DFT results

Q: What does r2SCAN give for TiCoGe [P6̄2m] (-3.6% uniaxial strain along [11-20])?
A: The frequency of the lowest Γ-point optical mode (negative values denote imaginary frequencies) is 34.84 cm^-1.

Q: What does HSE06 give for Nb2AlSiGe [Imm2]?
A: The frequency of the lowest Γ-point optical mode (negative values denote imaginary frequencies) is 94.21 cm^-1.

Q: What does PET-OMat-S (machine-learned potential) give for RhGaS [Pmn2₁]?
A: The frequency of the lowest Γ-point optical mode (negative values denote imaginary frequencies) is 86.22 cm^-1.

Q: What does r2SCAN give for HfV4W [F-43m]?
A: The frequency of the lowest Γ-point optical mode (negative values denote imaginary frequencies) is 145.7 cm^-1.

Q: What does r2SCAN+rVV10 give for As₂S₂Te [R3m]?
A: The frequency of the lowest Γ-point optical mode (negative values denote imaginary frequencies) is -59.53 cm^-1.

Task: estimate the PBEsol result for AuAlS₂ [P4₂/m].
Answer: frequency of the lowest Γ-point optical mode (negative values denote imaginary frequencies) 49.17 cm^-1, mean electronic dielectric constant ε∞ 4.900, directionally averaged long-wavelength refractive index 2.213 and birefringence (ne − no) 0.051

Q: What does PBEsol give for CaNiSn2Ge [I4mm]?
A: The frequency of the lowest Γ-point optical mode (negative values denote imaginary frequencies) is 83.59 cm^-1, the basal-plane resistivity due to electron-phonon scattering at 300 K is 22.82 μΩ cm, the e-ph resistivity at 300 K (I ∥ c) is 25.45 μΩ cm, the e-ph coupling constant is 0.326 and the electron mean free path at 300 K is 9.509 nm.

Q: What does PBEsol give for Cu₈Co [I4/mmm]?
A: The frequency of the lowest Γ-point optical mode (negative values denote imaginary frequencies) is 153.8 cm^-1.

Task: estimate the PBEsol result for Sr₃SbBr₃ [Pm3̄m].
Answer: frequency of the lowest Γ-point optical mode (negative values denote imaginary frequencies) 35.90 cm^-1, mean electronic dielectric constant ε∞ 5.073, directionally averaged long-wavelength refractive index 2.252 and birefringence (ne − no) 0.000

Q: What does r2SCAN give for TiAuAl [F4̄3m]?
A: The frequency of the lowest Γ-point optical mode (negative values denote imaginary frequencies) is 227.8 cm^-1, the orientation-averaged phonon thermal conductivity at 300 K is 24.57 W/m-K and the average lattice thermal conductivity of the isotopically pure crystal at 300 K is 25.02 W/m-K.

Task: estimate the PBEsol result for orthorhombic Cu₃AsS₄.
Answer: frequency of the lowest Γ-point optical mode (negative values denote imaginary frequencies) 60.53 cm^-1

Q: What does r2SCAN give for InAl₃PSb₃ [R3m]?
A: The frequency of the lowest Γ-point optical mode (negative values denote imaginary frequencies) is 42.41 cm^-1.

Task: estimate the PET-OMAD-S+D3(BJ) (machine-learned potential) result for CdSbBr [P2₁/m] (remark: doubtful: this method may have relaxed the cell to another structure than the given one).
Answer: frequency of the lowest Γ-point optical mode (negative values denote imaginary frequencies) 32.71 cm^-1

Q: What does PET-MAD-S 1.6+D3(BJ) (machine-learned potential) give for potassium hexafluorotantalate(V) [R3̄m]?
A: The frequency of the lowest Γ-point optical mode (negative values denote imaginary frequencies) is -74.00 cm^-1.

Task: estimate the EAM (force field) result for D019 WCo₃ (-3% uniaxial strain along [0001]).
Answer: frequency of the lowest Γ-point optical mode (negative values denote imaginary frequencies) -95.82 cm^-1

Task: estimate the HISS result for LuInSe2 [R3m] (+0.5% biaxial strain in the (0001) plane).
Answer: frequency of the lowest Γ-point optical mode (negative values denote imaginary frequencies) 37.80 cm^-1

Q: What does r2SCAN+D3(BJ) give for HfSSe [P-3m1]?
A: The frequency of the lowest Γ-point optical mode (negative values denote imaginary frequencies) is 21.38 cm^-1.

Task: estimate the SevenNet-l3i5 (machine-learned potential) result for RbAg₂H₂F [I4/mmm].
Answer: frequency of the lowest Γ-point optical mode (negative values denote imaginary frequencies) -594.0 cm^-1

Task: estimate the r2SCAN result for CsNa₂BiBr₆ [R3] (+2.4% biaxial strain in the (0001) plane, other dimensions held).
Answer: frequency of the lowest Γ-point optical mode (negative values denote imaginary frequencies) 28.17 cm^-1, mean electronic dielectric constant ε∞ 3.123, directionally averaged long-wavelength refractive index 1.767 and birefringence (ne − no) -0.021

Q: What does PBEsol give for Na₂CaZnF₆ [Fm3̄m]?
A: The frequency of the lowest Γ-point optical mode (negative values denote imaginary frequencies) is -132.4 cm^-1, the mean electronic dielectric constant ε∞ is 2.103, the directionally averaged long-wavelength refractive index is 1.450 and the birefringence (ne − no) is 0.000.

Q: What does r2SCAN give for Y₂Ir₂Cu [Immm] (-4.5% uniaxial strain along [010])?
A: The frequency of the lowest Γ-point optical mode (negative values denote imaginary frequencies) is 83.21 cm^-1.

Q: What does rVV10 give for Pt₄S₅Te₃ [P3m1]?
A: The frequency of the lowest Γ-point optical mode (negative values denote imaginary frequencies) is 15.68 cm^-1.

Task: estimate the PET-OMat-S (machine-learned potential) result for TaMo₅ [Cmmm].
Answer: frequency of the lowest Γ-point optical mode (negative values denote imaginary frequencies) 152.6 cm^-1

Q: What does r2SCAN give for Cd4ZnSTe4 [R3m] (-1.5% biaxial strain in the (11-20) plane)?
A: The frequency of the lowest Γ-point optical mode (negative values denote imaginary frequencies) is 21.06 cm^-1.

Measurements on unstrained BaY2O4 (orthorhombic, Pnma) find a thermal conductivity of 3.1 W/(m K) (298 K).
Task: estimate the PBEsol result for barium yttrium oxide [Fd3̄m] (+0.75% biaxial strain in the (110) plane).
Answer: frequency of the lowest Γ-point optical mode (negative values denote imaginary frequencies) 105.7 cm^-1, orientation-averaged phonon thermal conductivity at 300 K 8.308 W/m-K and average lattice thermal conductivity of the isotopically pure crystal at 300 K 8.325 W/m-K

Task: estimate the PBEsol result for CmPd2 [Fd-3m] (remark: not the ground state).
Answer: frequency of the lowest Γ-point optical mode (negative values denote imaginary frequencies) 19.07 cm^-1

Task: estimate the optPBE-vdW result for Y2PdAg [P4/mmm] (+1% biaxial strain in the (110) plane).
Answer: frequency of the lowest Γ-point optical mode (negative values denote imaginary frequencies) 73.57 cm^-1

Q: What does PBEsol give for AgAlB₄ [Immm]?
A: The frequency of the lowest Γ-point optical mode (negative values denote imaginary frequencies) is -52.19 cm^-1.

Q: What does HSE06 give for Al₅P₄Sb [Cm] (on the lattice of Ga5P4Sb)?
A: The frequency of the lowest Γ-point optical mode (negative values denote imaginary frequencies) is 77.16 cm^-1.

Q: What does PBEsol give for KNa₂ZnH₅ [Immm] (-1.5% biaxial strain in the (001) plane)?
A: The frequency of the lowest Γ-point optical mode (negative values denote imaginary frequencies) is 86.92 cm^-1, the mean electronic dielectric constant ε∞ is 4.507 and the directionally averaged long-wavelength refractive index is 2.123.

Q: What does PET-MAD-S 1.6 (machine-learned potential) give for RaSnF6 [R-3]?
A: The frequency of the lowest Γ-point optical mode (negative values denote imaginary frequencies) is 80.03 cm^-1.

Q: What does PBEsol give for Ta₂Se₃ [P2₁/m] (-1% biaxial strain in the (010) plane)?
A: The frequency of the lowest Γ-point optical mode (negative values denote imaginary frequencies) is 80.72 cm^-1.